A substitutional Zn impurity at the C site in 4H-SiC (space group P6<sub>3</sub>mc, hexagonal) (4H polytype, neutral defect on the hexagonal C site with 2 unpaired electrons) was studied in HSE06 hybrid DFT (remark: its small supercell probably lowers the symmetry; from a small supercell, whose images affect the defect strongly), where its distance from Zn to Si (the nearest Si) equals 2.12 Å, its stretching force constant between Zn and Si (the nearest Si) equals 15.8 eV/Å², its distance from Zn to Si (the 2nd to 4th nearest Si) equals 2.17 Å and its stretching force constant between Zn and Si (the 2nd to 4th nearest Si) equals 11.7 eV/Å².
Within r2SCAN meta-GGA, a substitutional Zn impurity at the Ge site in zinc blende GeSi (space group F-43m, cubic) (modeled as ordered, charge state q = -2) is found to have a distance from Zn to Si (the 4 nearest Si) of 2.33 Å and a stretching force constant between Zn and Si (the 4 nearest Si) of 6.4 eV/Å².